First-principles data

Q: What does r2SCAN ΔSCF give for a Zn atom (neighbours O at 1.91, 1.96 and 2.17 Å; H at 1.59 Å; nearest metal In at 2.96 Å; 1.59 Å from the defect) at two interstitial H from a split H2 (charge 0; as one H on metal and a hydroxyl; the metals nearest to either H are Zn at 1.6 Å, Ga at 2.4 Å, Zn at 2.5 Å, Ga at 2.6 Å and Zn at 2.7 Å) in low-density amorphous InGaZnO4 (5.53 g/cm³) (remark: not checked against measurements; a learned potential made the glass)?
A: The EB(Zn 2p) − ⟨EB(Zn 2p, defect-free film)⟩ is -0.30 eV.